First-principles data

band alignment (HSE06, as a correction to r2SCAN+rVV10) gives a (010)-oriented surface of Al5Si4C4N5 (Cmc2_1) (remark: from the mean of two faces 1.6 eV apart; about 0.7 eV less on a face of like energy) a lowest energy barrier for charge injection from rutile-phase TiO2 with the HSE06 hybrid functional of -2.84 eV and a VBO relative to rutile TiO2 (HSE06, positive for a VBM below that of the rutile) of -2.84 eV.